Calculations on MgSiAsP (C2, no. 5) (atomic ordering with C2 symmetry) with ωB97X yield a computed band gap of 6.24 eV.
Measurements on AlN (hexagonal, P63mc) find a band gap of 5.9 eV (293 K). With r²SCANh, we obtain for AlN (Fm-3m) a computed band gap of 6.28 eV.
With hybrid DFT (HSE06), we obtain for Y$_{4}$AsP$_{2}$Sb (Imma, no. 74) (Imma chemical order, 46% hetero-pairs) a computed band gap of 0.00 eV.
Calculations on Co$_{4}$Al$_{2}$Si$_{3}$Ge (Cm, no. 8) (at a pressure of 5 GPa) with DFT (LDA) yield a computed band gap of 0.00 eV.
Calculations on KCrF$_{6}$ (R$\bar{3}$, no. 148) (↑↑↓ spin order) with hybrid DFT (HSE06) (remark: doubtful) yield a computed band gap of 2.90 eV.
Calculations on RbAuF$_{6}$ (R$\bar{3}$, no. 148) ((0001) biaxial strain, ε$_{∥}$ = +1%, ε$_{⊥}$ = 0) with hybrid DFT (HSE06) yield a computed band gap of 4.57 eV.
Calculations on Y3TaO7 (Cmcm) (+6.75% shear strain between [001] and [100]) with GW (G0W0 from r²SCAN) yield a computed band gap of 5.31 eV.
Calculations on TlAlPo2 (I4/mcm) with DFT (LDA) yield a computed band gap of 0.23 eV.